| formula | system | theory | remark | result |
|---|---|---|---|---|
| alpha-quartz SiO₂ | niobium dopant on a silicon site, charge +1, atom: O with 1 Si at 1.65 Å and 1 Nb at 1.83 Å, 1.8 Å from the defect | DFT (r2SCAN) | - | Bader charge of O (ground state) -1.31 e; change in the Bader charge of O (from the perfect crystal) 0.31 e |
| pristine p(2×2)-reconstructed Ge(100) with buckled dimers | O atom (in CO; bonded to C) of reacted Mo(CO)6 (split into C5MoO5 (on Ge) and CO (on Ge)), adsorbed at an areal density of 0.78/nm² | r²SCAN on r²SCAN+rVV10 geometries | other products may be lower | Bader charge of O (ground state) -1.07 e |
| TiN(111), with a full layer of O in the places of the next N, and H on one O in three | O atom (in C5H14AlO; bonded to H, C and Al; donating an H bond to O) of reacted AlMe2(OiPr) (turned into C5H14AlO (with H from the slab, on O)), coverage 1.08 per nm² | r²SCAN on r²SCAN+rVV10 geometries | an idealized termination; other products may be lower | Bader charge of O (ground state) -1.36 e |
| amorphous HfO2 and amorphous SiO2 between TiN(001) electrodes with 1.7 more O per nm² | O atom (bonded to 1 Si at 1.59 Å and 1 Ti at 1.85 Å with an angle of 157°; 2.0 Å into the amorphous SiO2 from the electrode's outer plane) in a stack | DFT (r2SCAN) | one small model of the interface | Bader charge of O (ground state) -1.46 e; gain of electrons on the atom with a core hole (in the bands within about 1 eV of the Fermi level) -0.01 |
| sapphire (Al₂O₃) | silver dopant on an aluminum site, defect charge of -2 | DFT (r2SCAN) | - | Bader charge of O (mean over 3 atoms 2.1 Å from the defect's centre) -1.59 e; Bader charge of O (mean over 3 atoms 2.5 Å from the defect's centre) -1.64 e; Bader charge of Al (mean over 3 atoms 2.9 Å from the defect's centre) 2.51 e; Bader charge of O (mean over 3 atoms 3.0 Å from the defect's centre) -1.68 e; Bader charge of Al (mean over 3 atoms 3.0 Å from the defect's centre) 2.51 e; Bader charge of O (one atom 4.2 Å from the defect's centre) -1.66 e |
| bare Co(0001) | O atom (in C5O5W; bonded to C, and to Co of the surface; O-C 1.21 Å, O-surface Co 2.15 Å) of reacted W(CO)6 (split into C5O5W (on Co) and CO (on Co)), coverage 1.19 per nm² | r²SCAN on r²SCAN+rVV10 geometries | other products may be lower | Bader charge of O (ground state) -1.17 e; Bader charge of O (with the core hole, counting its charge) -0.77 e; adsorbate's gain of Bader electrons with the core hole (which overstates the charge transfer) 0.89 |
| pristine Ru(0001) | O atom (in C5H7O2; bonded to C, and to Ru of the surface; O-C 1.25 Å, O-surface Ru 2.13 Å) of the adsorbed product of the step Cu(acac)2 → Cu(acac)* + acac*, adsorbed at an areal density of 0.99/nm² | r²SCAN on r²SCAN+rVV10 geometries | the product may have lower forms | Bader charge of O (ground state) -1.16 e; Bader charge of O (with the core hole, counting its charge) -0.76 e; adsorbate's gain of Bader electrons with the core hole (which overstates the charge transfer) 0.81 |
| pristine Mo(110) | O atom (in C4O4W; bonded to C) of the adsorbed product of the step W(CO)5* → W(CO)4* + CO* (earlier: W(CO)6 dissociates at its bond to CO), adsorbed at an areal density of 0.89/nm² | r²SCAN on r²SCAN+rVV10 geometries | the product may have lower forms; a charge-transfer final state, so the main line may lie higher | Bader charge of O (with the core hole, counting its charge) -0.73 e; adsorbate's gain of Bader electrons with the core hole (which overstates the charge transfer) 0.94 |
| MgO | boron dopant on a magnesium site complexed with the hydrogen interstitial, defect charge of 0 | DFT (r2SCAN) | - | Bader charge of O (mean over 3 atoms 1.8 Å from the defect's centre) -1.66 e; Bader charge of O (mean over 3 atoms 2.4 Å from the defect's centre) -1.63 e; Bader charge of Mg (mean over 5 atoms 2.9 Å from the defect's centre) 1.66 e; Bader charge of Mg (mean over 3 atoms 3.0 Å from the defect's centre) 1.67 e; Bader charge of Mg (mean over 2 atoms 4.4 Å from the defect's centre) 1.66 e |
| bare hexagonal La₂O₃(0001) surface | surface O atom (bonded to 3 La, and to Si of the adsorbate; 0.5 Å above the adsorbate-free surface's top heavy atom) beside the adsorbed product of the step SiMe3(NMe2) → SiMe3* + NMe2*, adsorbed at an areal density of 0.83/nm² | r²SCAN on r²SCAN+rVV10 geometries | the product may have lower forms | Bader charge of O (ground state) -1.58 e |
| hydroxylated monoclinic HfO2(-111), with 2.3 terminal OH and 2.3 bridging OH per nm² | surface O atom (bonded to H and 2 Hf; 0.3 Å below the adsorbate-free surface's top heavy atom) beside the adsorbed product of the step O-H* + RuCp2 → O-Ru(C5H5)* + CpH, coverage 0.76 per nm² | r²SCAN on r²SCAN+rVV10 geometries | the product may have lower forms | Bader charge of O (ground state) -1.29 e; Bader charge of O (with the core hole, counting its charge) -0.85 e |
| amorphous InGaZnO4 with 6.9 OH per nm² | surface O atom (bonded to Zn, and to Mo of the adsorbate; 0.2 Å below the adsorbate-free surface's top heavy atom) beside intact adsorbed MoF6, coverage 0.86 per nm² | r²SCAN on r²SCAN+rVV10 geometries | one small patch, and a learned potential made the glass; the surface is metastable, as it has a lower form; at best metastable, as a reacted form is lower; a bond of the surface opens; less sure, as electrons probably drifted into a level that the hole pulls down | Bader charge of O (with the core hole, counting its charge) -0.65 e |